Calculated properties

With rev-vdW-DF2, we obtain for the reaction Ru(MeCp)2* → Ru(MeCp)* + (MeCp)* on Ru(0001) precovered with 7.5 CO per nm² (1.59 nm² cell) a Ru-C distance in the transition state (breaking bond) of 2.15 Å, a magnitude of the transition state's imaginary frequency (rigid slab) of 84 cm-1, a net Bader charge on the adsorbate in the transition state of 0.44 e and a zero-point correction to the forward barrier of -0.02 eV.